Calculated properties

GeOsS [Pmn21]
functional: HSE06
smallest HSE06 direct gap between the first and second conduction bands near the band edge (up to 5 eV): 0.33 eV

orthorhombic Cs1 Hg1 Sm1 Te3 [Cmcm, No. 63]
functional: HSE06
remark: without spin-orbit coupling
smallest HSE06 direct gap between the first and second conduction bands near the band edge (up to 5 eV): 0.45 eV
HSE06 mean effective mass m* of the heavier charge carrier: 0.43 m_0

Sn5PoTe4 [I4/m], carriers: electrons
functional: HSE06
smallest HSE06 direct gap between the first and second conduction bands near the band edge (up to 5 eV): 0.32 eV

HgZnBe2Te4 [P-4m2]
functional: HSE06
smallest HSE06 direct gap between the first and second conduction bands near the band edge (up to 5 eV): 0.85 eV
HSE06 DOS effective mass m*d (electron or hole, whichever is larger): 0.32 m_0

orthorhombic O3 Pd1 Sr2 [Immm, No. 71]
functional: HSE06
smallest HSE06 direct gap between the first and second conduction bands near the band edge (up to 5 eV): 2.63 eV
HSE06 limited electron DOS mass: 0.86 m_0

HgPt2Se2S2 [P2/m], carriers: electrons
functional: HSE06
smallest HSE06 direct gap between the first and second conduction bands near the band edge (up to 5 eV): 0.46 eV
HSE06 limited electron DOS mass: 0.75 m_0

monoclinic Hf1 S1 Se2 [P21/m, No. 11], carriers: electrons
functional: HSE06
smallest HSE06 direct gap between the first and second conduction bands near the band edge (up to 5 eV): 0.14 eV
HSE06 limited electron DOS mass: 0.83 m_0

tetragonal ordered BaMg0.5Cd1.5As2 [P-4m2, No. 115], carriers: both
functional: HSE06
smallest HSE06 direct gap between the first and second conduction bands near the band edge (up to 5 eV): 0.05 eV
mh* in the lightest direction (HSE06): 0.09 m_0
HSE06 hole effective mass along the heaviest direction: 1.25 m_0
assured hole density-of-states effective mass (HSE06): 0.51 m_0
hole Fermi surface complexity factor (HSE06): 3.2
assured HSE06 complexity factor for holes: 3.2

rhombohedral Ga4 N4 O1 Zn1 [R3m, No. 160]
functional: HSE06
smallest HSE06 direct gap between the first and second conduction bands near the band edge (up to 5 eV): 1.73 eV

In2GeSe [I-42d], carriers: electrons
functional: HSE06
smallest HSE06 direct gap between the first and second conduction bands near the band edge (up to 5 eV): 1.66 eV

Sc4C3 [I-43d]
functional: HSE06
smallest HSE06 direct gap between the first and second conduction bands near the band edge (up to 5 eV): 0.00 eV
HSE06 limited electron DOS mass: 0.94 m_0

AsTeSe2 [P1]
functional: HSE06
smallest HSE06 direct gap between the first and second conduction bands near the band edge (up to 5 eV): 0.44 eV
HSE06 mean effective mass m* of the heavier charge carrier: 0.63 m_0
HSE06 contrast between electron and hole directions: 9.6

Ag2ZnSnS4 [I-42m]
functional: HSE06
smallest HSE06 direct gap between the first and second conduction bands near the band edge (up to 5 eV): 2.07 eV
HSE06 limited electron DOS mass: 0.19 m_0

rhombohedral Bi1 Li1 Se2 [R-3m, No. 166]
functional: HSE06
smallest HSE06 direct gap between the first and second conduction bands near the band edge (up to 5 eV): 1.69 eV

Cu2Ga2SeS3 [C2]
functional: HSE06
smallest HSE06 direct gap between the first and second conduction bands near the band edge (up to 5 eV): 1.00 eV
HSE06 limited electron DOS mass: 0.18 m_0

ScAsSe3 [P63/m], carriers: electrons
functional: HSE06
smallest HSE06 direct gap between the first and second conduction bands near the band edge (up to 5 eV): 0.01 eV
HSE06 limited electron DOS mass: 1.10 m_0

GeSe [P21/m], carriers: electrons
functional: HSE06
smallest HSE06 direct gap between the first and second conduction bands near the band edge (up to 5 eV): 0.00 eV
intralayer electron mass anisotropy ratio (heaviest/lightest direction) from the HSE06 hybrid functional: 12
lowest intralayer electron effective mass me* with the HSE06 hybrid functional: 0.12 m_0

rhombohedral Al1 C3 N1 Si3 [R3m, No. 160]
functional: HSE06
smallest HSE06 direct gap between the first and second conduction bands near the band edge (up to 5 eV): 1.91 eV

trigonal Al2 C7 N2 Si7 [P3m1, No. 156]
functional: HSE06
smallest HSE06 direct gap between the first and second conduction bands near the band edge (up to 5 eV): 0.87 eV

rhombohedral As2Te3
functional: HSE06
smallest HSE06 direct gap between the first and second conduction bands near the band edge (up to 5 eV): 0.39 eV

alpha-GaGeTe, carriers: both
functional: HSE06
smallest HSE06 direct gap between the first and second conduction bands near the band edge (up to 5 eV): 0.56 eV
mh* in the lightest direction (HSE06): 0.10 m_0
HSE06 hole effective mass along the heaviest direction: 0.55 m_0
assured hole density-of-states effective mass (HSE06): 0.27 m_0
hole Fermi surface complexity factor (HSE06): 1.4
assured HSE06 complexity factor for holes: 1.4

trigonal Cd1 Pb2 S3 [P-3m1, No. 164], carriers: both
functional: HSE06
smallest HSE06 direct gap between the first and second conduction bands near the band edge (up to 5 eV): 1.48 eV
mh* in the lightest direction (HSE06): 0.23 m_0
HSE06 hole effective mass along the heaviest direction: 0.54 m_0
assured hole density-of-states effective mass (HSE06): 0.43 m_0
hole Fermi surface complexity factor (HSE06): 1.2
assured HSE06 complexity factor for holes: 1.2

cubic Na1 Sb1 Se2 [Fd-3m, No. 227], carriers: both
functional: HSE06
smallest HSE06 direct gap between the first and second conduction bands near the band edge (up to 5 eV): 0.37 eV
mh* in the lightest direction (HSE06): 1.22 m_0
HSE06 hole effective mass along the heaviest direction: 1.22 m_0
assured hole density-of-states effective mass (HSE06): 7.61 m_0
hole Fermi surface complexity factor (HSE06): 15.5
assured HSE06 complexity factor for holes: 15.5

orthorhombic S2 Sb2 Se1 [Pnma, No. 62], carriers: electrons
functional: HSE06
smallest HSE06 direct gap between the first and second conduction bands near the band edge (up to 5 eV): 0.00 eV
HSE06 limited electron DOS mass: 1.03 m_0

trigonal Ag2 Mg1 Te2 [P-3m1, No. 164]
functional: HSE06
smallest HSE06 direct gap between the first and second conduction bands near the band edge (up to 5 eV): 1.85 eV
HSE06 DOS effective mass m*d (electron or hole, whichever is larger): 1.70 m_0

trigonal Al1 Ge2 Te1 [P-3m1, No. 164], carriers: both
functional: HSE06
smallest HSE06 direct gap between the first and second conduction bands near the band edge (up to 5 eV): 0.19 eV
mh* in the lightest direction (HSE06): 0.14 m_0
HSE06 hole effective mass along the heaviest direction: 0.79 m_0
assured hole density-of-states effective mass (HSE06): 0.39 m_0
hole Fermi surface complexity factor (HSE06): 1.4
assured HSE06 complexity factor for holes: 1.4

tetragonal Be3 P2 Se2 Si1 [P-4m2, No. 115]
functional: HSE06
smallest HSE06 direct gap between the first and second conduction bands near the band edge (up to 5 eV): 0.55 eV

monoclinic Al1 O3 Sc1 [C2/m, No. 12]
functional: HSE06
smallest HSE06 direct gap between the first and second conduction bands near the band edge (up to 5 eV): 0.27 eV
HSE06 limited electron DOS mass: 1.11 m_0

triclinic Cl1 Hg1 I2 [P1, No. 1]
functional: HSE06
smallest HSE06 direct gap between the first and second conduction bands near the band edge (up to 5 eV): 0.59 eV
HSE06 limited electron DOS mass: 0.97 m_0

Cu3TaTe4 [P-43m]
functional: HSE06
smallest HSE06 direct gap between the first and second conduction bands near the band edge (up to 5 eV): 0.28 eV

monoclinic S1 Se2 Ti1 [P21/m, No. 11], carriers: both
functional: HSE06
smallest HSE06 direct gap between the first and second conduction bands near the band edge (up to 5 eV): 0.17 eV
mh* in the lightest direction (HSE06): 0.45 m_0
HSE06 hole effective mass along the heaviest direction: 14.74 m_0
assured hole density-of-states effective mass (HSE06): 2.08 m_0
hole Fermi surface complexity factor (HSE06): 3.6
assured HSE06 complexity factor for holes: 3.6

trigonal Ge2 In1 Te1 [P-3m1, No. 164], carriers: both
functional: HSE06
smallest HSE06 direct gap between the first and second conduction bands near the band edge (up to 5 eV): 0.06 eV
mh* in the lightest direction (HSE06): 0.11 m_0
HSE06 hole effective mass along the heaviest direction: 0.87 m_0
assured hole density-of-states effective mass (HSE06): 0.82 m_0
hole Fermi surface complexity factor (HSE06): 5.4
assured HSE06 complexity factor for holes: 5.4